First-principles data

DFT-PBE predicts that ordered In₀.₅Ga₀.₅Te in P2/m, monoclinic has an average DOS within approximately ±0.4 eV of the Fermi level of 0.427 states/eV per atom.

rVV10 gives a neutral Sc vacancy (next to 3 Se and 3 Te) in GeSc2Se2Te2 in R3m (28-atom cell) an average DOS within approximately ±0.4 eV of the Fermi level of 0.277 states/eV per atom.

rev-vdW-DF2 gives Ta3MoSe8 in Cm an average DOS within approximately ±0.4 eV of the Fermi level of 0.609 states/eV per atom.

PBE+D3(BJ) predicts that substitutional Cl on the Se site (site 2 of 4) in Mo1 Se4 Ta1 in P3̄m1, trigonal (1 in 24) has an average DOS within approximately ±0.4 eV of the Fermi level of 0.320 states/eV per atom.

DFT-PBEsol gives neutral interstitial C in MnP-type FeP (32-atom cell) an average DOS within approximately ±0.4 eV of the Fermi level of 0.462 states/eV per atom, a total spin moment m_s of the cell of 0.079 μ_B and a maximum spin magnetic moment on a single atom of 0.564 μ_B.

DFT (r2SCAN) gives B4 Nb1 Zr1 in Pmmm, orthorhombic an average DOS within approximately ±0.4 eV of the Fermi level of 0.249 states/eV per atom, a highest Γ-point phonon frequency of the simulation cell of 810.0 cm-1 and a ZrB₂–NbB₂ mixing energy (P6/mmm endmembers as reference) of 4.061 meV/atom.

DFT-PBEsol gives TiNbN2 in I41/amd an average DOS within approximately ±0.4 eV of the Fermi level of 0.451 states/eV per atom.

DFT (LDA) gives a neutral vacancy on the Ga sublattice (next to 1 As and 3 Sb) in As1 Ga3 P1 Sb1 in P3m1, trigonal (24-atom cell) an average DOS within approximately ±0.4 eV of the Fermi level of 0.225 states/eV per atom.

DFT (r2SCAN) gives a neutral N antisite on the C site in C1 Hf4 N3 in Pm3̄m, cubic (32-atom cell) an average DOS within approximately ±0.4 eV of the Fermi level of 0.273 states/eV per atom.

DFT-PBE predicts that substitutional Bi on the Te site in a sheet of Hf1 S2 Te1 (12.5% Bi) has an average DOS within approximately ±0.4 eV of the Fermi level of 0.174 states/eV per atom.

DFT-PBE predicts that Au5 Co1 Sn6 in P3̄m1, trigonal has an average DOS within approximately ±0.4 eV of the Fermi level of 0.435 states/eV per atom.

DFT (LDA) predicts that substitutional Pb on the Pt site in Al1 Cu1 Pt2 in P4/mmm, tetragonal (1 in 16) has an average DOS within approximately ±0.4 eV of the Fermi level of 0.263 states/eV per atom.